Task: estimate the transition-state theory on optB88-vdW//r2SCAN+rVV10 result for HfCl4 adsorbed on a full inhibitor layer of benzoic acid (bound by PhCOOH + OH* → C7H5O2* + H2O; 3.4 per nm²), less one molecule per cell, on a-SiO2 (4.1 OH/nm²) (1.45 nm² cell, gas at 10 Pa) (remark: not checked against measurements; one patch of a glass that a learned potential made; the slab has a lower form; with estimated vibrations).
Answer: log10 of the equilibrium site occupancy (fraction of sites) by the intact molecule at 250 °C, neglecting reactions 0.0

Task: estimate the r2SCAN+rVV10 result for H2 adsorbed on TiN(111), with a full layer of O in the places of the next N, and H on one O in three, carrying the product of O-H* + Ru(dmbd)(CO)3 → O-Ru(CO)3(dmbd·H)* (0.93 nm² cell) (remark: includes a rearrangement of the surface).
Answer: shortest distance from the molecule's H to the surface's Ru 1.85 Å, Δd/d_0 of the molecule's most elongated H-H bond upon adsorption 8 % and net Bader charge of the adsorbed molecule 0.06 e